Computed values

crystal	system	functional	remark	result
diamond (Fd-3m) with Sb on 1.56% of the C sites (2.8×10²¹ cm⁻³)	periodic array of neutral dopants, at the undoped r2SCAN lattice, no spin-orbit coupling	LAK on r2SCAN geometries	not checked against measurements	doping-induced shift of the lowest sublevel of the split valence band edge -1.742 eV; spectral weight (SW) of the lowest of the levels split from the top of the valence band 8 %; E_v(doped) − E_v(undoped) for the second-lowest sublevel of the split edge 0.169 eV; SW of the 2nd-lowest VBM sublevel 88 %
arsenic-doped 2H-MoTe₂ (P63/mmc) at a doping concentration of 1.6×10²¹ cm⁻³ (6.25% of Te sites)	bulk layered structure, periodically repeated neutral impurities, r2SCAN+rVV10 lattice of the pure host, spin-orbit coupling not included	r2SCAN on r2SCAN+rVV10 geometries	not checked against measurements; its carriers are neither clearly free nor bound; the valence band edge is ill-defined	doping-induced shift of the lowest sublevel of the split valence band edge -0.373 eV; spectral weight (SW) of the lowest of the levels split from the top of the valence band 35 %; E_v(doped) − E_v(undoped) for the second-lowest sublevel of the split edge 0.427 eV; SW of the 2nd-lowest VBM sublevel 60 %
2H-WS₂ (space group P63/mmc) with Os replacing 4.17% of the W atoms (7.7×10²⁰ cm⁻³)	bulk layered material, dopants in the neutral charge state, periodically repeated, pristine-host r2SCAN+rVV10 cell, C2v (mm2) point symmetry at the dopant site, without SOC	LAK on r2SCAN+rVV10 geometries	not checked against measurements; the valence band edge is ill-defined	doping-induced shift of the lowest sublevel of the split valence band edge -0.132 eV; spectral weight (SW) of the lowest of the levels split from the top of the valence band 74 %; E_v(doped) − E_v(undoped) for the second-lowest sublevel of the split edge 0.195 eV; SW of the 2nd-lowest VBM sublevel 22 %
BAs (F-43m) with Cd on 6.25% of the B sites (2.3×10²¹ cm⁻³)	periodic array of neutral dopants, at the undoped r2SCAN lattice, no spin-orbit coupling	r²SCAN	not checked against measurements	doping-induced shift of the lowest sublevel of the split valence band edge -1.148 eV; spectral weight (SW) of the lowest of the levels split from the top of the valence band 25 %; E_v(doped) − E_v(undoped) for the second-lowest sublevel of the split edge 0.549 eV; SW of the 2nd-lowest VBM sublevel 68 %
GaN in the P63mc structure containing 6.1×10²⁰ zirconium impurities per cubic centimeter on 1.39% of the gallium lattice positions	periodically doped with neutral impurities, r2SCAN cell parameters from before doping, excluding SOC	TASK on r2SCAN geometries	not checked against measurements	doping-induced shift of the lowest sublevel of the split valence band edge -0.386 eV; spectral weight (SW) of the lowest of the levels split from the top of the valence band 8 %; E_v(doped) − E_v(undoped) for the second-lowest sublevel of the split edge -0.017 eV; SW of the 2nd-lowest VBM sublevel 89 %
α-Ga2O3 (R-3c) with In on 3.12% of the Ga sites (1.3×10²¹ cm⁻³)	periodic array of neutral dopants, at the undoped r2SCAN lattice, no spin-orbit coupling	LAK on r2SCAN geometries	not checked against measurements	doping-induced shift of the lowest sublevel of the split valence band edge -0.067 eV; spectral weight (SW) of the lowest of the levels split from the top of the valence band 16 %; E_v(doped) − E_v(undoped) for the second-lowest sublevel of the split edge 0.020 eV; SW of the 2nd-lowest VBM sublevel 77 %
GaAs (space group F-43m) doped with 6.9×10²⁰ cm⁻³ Mn occupying 3.12% of the Ga sublattice	periodically repeated neutral impurity with -43m point symmetry, at the pure host's r2SCAN lattice constants, SOC not included	LAK on r2SCAN geometries	not checked against measurements	ΔE on doping, lowest split VBM level (majority spin) -0.509 eV; spectral wt. (lowest VB-edge sublevel, maj. spin) 20 %; dopant-induced shift ΔE of the second-lowest sublevel of the majority-spin valence-band edge 0.260 eV; 2nd-lowest E_v sublevel spectral weight (majority spin) 78 %
In₂O₃ in the Ia-3 structure with 3.12% substitution of In by Se (9.5×10²⁰ cm⁻³)	ordered array of neutral impurities, 6 nearest-neighbor O, pure host's r2SCAN lattice, local symmetry 1, spin-orbit coupling neglected	r²SCAN	not checked against measurements; another form is close in energy, and other methods may prefer it	doping-induced shift of the lowest sublevel of the split valence band edge -0.190 eV; spectral weight (SW) of the lowest of the levels split from the top of the valence band 29 %; E_v(doped) − E_v(undoped) for the second-lowest sublevel of the split edge 0.047 eV; SW of the 2nd-lowest VBM sublevel 54 %